| Crystal | Symmetry | System | Method | Remark | Surface energy [J/m²] | observed |
|---|---|---|---|---|---|---|
| ZrCuSn2 (100) surface | P4/nmm, tetragonal | 8.3 Å slab | vdW-DF-C09 | doubtful: it includes the strain energy of another functional's geometry | 1.6 | - |
| Au4Ag (10-11) surface | R-3m, rhombohedral | 5.0 Å slab | PET-OMat-S (machine-learned potential) | - | 0.8 | - |
| θ-Al2O3 | C2/m | (001) surface, 21.7 Å film | PBE+D3 | doubtful: it includes the strain energy of another functional's geometry | 1.8 | Al2O3 (phase not stated): mean surface energy 0.9 J/m² |
| B2 potassium chloride (110) surface | - | 10.9 Å slab | PBE+D4 | - | 0.3 | KCl (Fm-3m): mean surface energy 0.11 J/m² (298 K) |
| ordered Mg0.25Zn0.75O (010) surface | Amm2, orthorhombic | 4.0 Å slab | PBE | - | 2.6 | - |
| TaW2 (001) surface | Fmmm, orthorhombic | 20.3 Å slab | r2SCAN | doubtful: it includes the strain energy of another functional's geometry | 3.5 | - |
| ordered PbTe0.25S0.25Se0.5 (110) surface | P4mm, tetragonal | 9.2 Å slab | PET-MAD-S 1.6 (machine-learned potential) | - | 0.3 | - |
| zincblende gallium phosphide (110) surface | F-43m, cubic | 13.6 Å slab | PBE | - | 0.8 | surface energy 1.9 J/m² (zinc-blende, (110) face) |
| Ru2Rh (001) surface | Cmcm, orthorhombic | 10.7 Å slab | optB88-vdW | doubtful: it includes the strain energy of another functional's geometry | 2.7 | - |
| Li3Mo2AlO6 (100) surface | C2/m, monoclinic | 4.5 Å slab | PET-OMat-S (machine-learned potential) | - | 1.5 | - |
| MgNi2P | Pnma | (100) surface, 6.4 Å film | MACE-MPA-0 (machine-learned potential) | - | 1.5 | - |
| anatase iridium oxide (001) surface | I4_1/amd, tetragonal | 7.2 Å slab | MACE-MPA-0 (machine-learned potential) | - | 1.4 | - |
| CoAg2Cu (100) surface | Ama2, orthorhombic | 6.5 Å slab | PBEsol | - | 1.3 | - |
| Ba2SnPbO6 (100) surface | I4/m, tetragonal | 5.9 Å slab | rVV10 | doubtful: it includes the strain energy of another functional's geometry | 1.0 | - |
| TiTaSi4 (110) surface | F222, orthorhombic | 4.1 Å slab | AM05 | doubtful: it includes the strain energy of another functional's geometry | 2.3 | - |
| cinnabar CdTe | P3121 | (10-10) surface, 9.1 Å film | PBE | doubtful: it includes the strain energy of another functional's geometry | 0.3 | - |